Simulation summary

According to DFT (PBEsol), calcium zinc oxide (CaZnO2) in #65 has a highest zone-centre vibration of the computed cell of 570.7 cm⁻¹.
At the TPSS level, a neutral Li-on-Ta antisite in ferroelectric LiTaO3 in R3c (40-atom cell, from the pure elements) (remark: doubtful: it includes the strain energy of another functional's geometry) shows a formation energy of 13.63 eV.
According to DFT-LDA, the (11-20) surface of calcium zirconium trioxide (CaZrO3) in #156 (7.1 Å film) has a mean distance to the nearest neighbour of 2.037 Å, a distance between the film's outermost nuclei of 6.028 Å and a shortest distance between two atoms of 1.966 Å.
According to DFT-LDA, arsenic at the silicon position (As_Si) (site 7 of 8) in hafnium titanium silicide (HfTi3Si4) in #6 (12.5% As) has a density of states within about 0.4 eV of the Fermi level of 0.414 states/eV per atom.
According to PET-OMAD-S (machine-learned potential), CdMg3S3Se in #160 has a volume of 23.9 Å³/atom.
At the PBE+D3(BJ) level, a neutral Cd vacancy (site 2 of 2) in MgCd2Zn3O6 in P3m1 (36-atom cell, from the pure elements) (remark: doubtful: it includes the strain energy of another functional's geometry) shows a formation energy of 4.14 eV.
At the r2SCAN meta-GGA level, a neutral hafnium-on-bismuth antisite (Hf_Bi) in HfPdBi intermetallic in #107 (27-atom cell, from the pure elements) shows a formation energy of -0.68 eV.
According to PET-OMat-S (machine-learned potential), a two-dimensional (2D) nanosheet of indium aluminum gallium telluride (In10AlGaTe12) has an energy of mixing from In5GaTe6 and In5AlTe6 as such sheets of -0.238 meV/atom.